Compound, Case, Method, Remark, ¹⁷O quadrupolar coupling constant C_Q [MHz]
amorphous InGaZnO4 (cooled at 3 K/ps), "O atom (bonded to 1 In, 2 Ga and 1 Zn; 3.23 Å from the defect) at interstitial H (charge +1; as a hydroxyl; nearest metals In at 2.3 Å, Zn at 2.4 Å, Zn at 2.4 Å, Ga at 2.7 Å and In at 2.8 Å)", LAK on r2SCAN geometries, such values missed their lab check; a learned potential made the glass; includes a lasting rearrangement of the glass, -2.46